Computed values

non-crystalline SiOCN with 11 atom % H (represented by Si40O40N18C10H14), one H2O molecule, transition state for passage through the bottleneck of one cell (ring of 7 Si, 2 N and 5 O), centred 1.33 Å from the nearest atom of the undeformed glass, tightest contact H to O at 1.40 Å / r2SCAN+rVV10 (remark: the glass is a bond-switching model; for the intact gas, which may also react with the glass) / Bader charge of the molecule -0.05 e / longest bond length in the molecule 1.009 Å / largest displacement of an atom of the glass 1.69 Å / strain energy of the glass 2.47 eV
carbon-doped oxide (SiCOH) with one CH3 for every three Si (amorphous Si30C10O55H30 model), one Cl2 molecule, at rest in the deepest energy well of a single cell, centered 2.39 Å from the closest atom of the undisturbed matrix, with a closest contact of 2.69 Å between Cl and H / r2SCAN+rVV10 (remark: the glass is a bond-switching model) / Bader charge of the molecule 0.01 e / bond length in the molecule 1.989 Å / largest displacement of an atom of the glass 0.41 Å / strain energy of the glass 0.03 eV